We ran TASK on ZnCd₅Se₃Te₃ in P3m1 and found that its hole mass (harmonic mean over directions) is 0.364 m_e.